First-principles data

When SrCo3Ga2 (P6/mmm) (on the lattice of SrIr3Ga2) is calculated with GGA-PBEsol, the average nearest-neighbour interatomic distance is 2.643 Å and the mean bond length between the Co site and its 8 nearest neighbours is 2.654 Å.

When Al<sub>2</sub>PSb (#12) (on the lattice of Ga2PSb) is calculated with GGA-PBEsol, the lowest ω<sub>opt</sub>(Γ) (< 0 if imaginary) is 98.63 1/cm.

When Rb<sub>2</sub>PdS<sub>2</sub> (#71) (+1% uniaxial strain along [100]) is calculated with r²SCAN, the maximum first-shell S–neighbour separation r<sub>max</sub> is 2.397 Å and the average strain perpendicular to the loading direction is -0.258 %.

When ZrWAlC (P-3m1) is calculated with GGA-PBEsol, the lowest ω<sub>opt</sub>(Γ) (< 0 if imaginary) is 70.57 1/cm, the e-ph resistivity at 300 K (I ∥ ab) is 23.14 micro-ohm cm, the phonon-limited resistivity along the c axis at 300 K is 124.4 micro-ohm cm and the electron mean free path λ (300 K) is 6.665 nm.